First-principles data

Ir(cyclo[CCH2CH2CHCHCH2CH2CH])(MeCp) adsorbed on Ir(211) by rev-vdW-DF2 (remark: some starts fell apart, so it may be short-lived) => shortest adsorbate-surface Ir-Ir bond length 2.55 Å, nearest surface Ir distance from adsorbate C 2.10 Å, d_max(C-C) within the adsorbate 1.55 Å, longest Ir-C bond length in the adsorbate 2.22 Å
IrHF5 on Al/Ir-terminated IrAl(110) by rev-vdW-DF2 (remark: some starts fell apart, so it may be short-lived) => shortest adsorbate-surface Ir-Ir bond length 2.66 Å, nearest surface Al distance from adsorbate F 1.85 Å, nearest surface Ir distance from adsorbate H 1.64 Å, nearest surface Al distance from adsorbate H 2.03 Å, longest Ir-F bond length in the adsorbate 2.09 Å, Ir–H bond length in the adsorbate 1.76 Å